Simulation summary

amorphous GaZnO_x (Ga/Zn = 1/1), Zn atom (bonded to 4 O; 2.92 Å from the defect) at an O vacancy holding one H (charge +1; as H on metal; the missing O was bonded to 2 Ga and 1 Zn; nearest metals Ga at 1.8 Å, Zn at 2.1 Å, Ga at 2.8 Å, Zn at 2.9 Å and Ga at 3.2 Å)
functional: r2SCAN
remark: not checked against measurements; a learned potential made the glass; without the cell's charged background, about 0.2 eV higher per unit of positive charge; with the core hole its sign may differ
initial-state chemical shift of the Zn 1s binding energy from its mean in the defect-free film: -0.36 eV
Zn 1s BE shift (initial state only, same atom, defective minus pristine): -0.01 eV